First-principles data

| crystal | system | theory | remark | average absolute nuclear quadrupole coupling constant C_Q of ¹¹⁵In across all sites [MHz] | average magnitude of C_Q(¹¹⁵In) for the 9 In atoms bonded to 5 O [MHz] | average magnitude of C_Q(¹¹⁵In) for the 14 In atoms bonded to 6 O [MHz] |
|---|---|---|---|---|---|---|
| amorphous InGaZnO4 generated with a cooling rate of 3 K/ps | 24 In atoms, defect-free quenched configuration #3 | r2SCAN | such values missed their lab check, which had only other elements; a learned potential made the glass | 203 | 204 | 195 |